First-principles data

Compound	Space group	Case	Theory	Result
AlMnPd6	P4/mmm	-	HSE06	density of electronic states g(E) within roughly 0.2 eV on either side of the Fermi level 0.482 states/eV per atom; spin polarisation of the electronic states near the Fermi level -44.41 %; largest local spin magnetic moment μ_spin 4.468 μB
Fr2KInCl6	Fm-3m	-	r2SCAN	cell volume per atom 33.4 A^3/atom
MgVN2	R-3m	spins antiparallel between neighbouring (10-11) planes	HISS	largest local spin magnetic moment μ_spin 0.850 μB
Na2CdBr4	Cmmm	-1.5% axial strain in the [001] direction	rSCAN	absorption edge at α = 10 μm⁻¹ 4.707 eV; optical reflectance for 589 nm light 9.079 %; real part of the complex refractive index at 589 nm 1.863; imaginary refractive index (589 nm) 0.000; real part of the complex refractive index at 193 nm 2.336; imaginary refractive index (193 nm) 0.449